DFT results

We ran DFT-PBEsol on tetragonal Sn2AgMgSr (I-4m2) and found that its volume is 25.7 Å³ per atom.
We ran PET-OMat-S (machine-learned potential) on Pd4Ni5 (I4/mmm) and found that its volume is 12.9 Å³ per atom.